DFT results

Task: estimate the SevenNet-0+D3(BJ) (machine-learned potential) result for LiBiO3 (space group R-3).
Answer: volume 12.5 Å³ per atom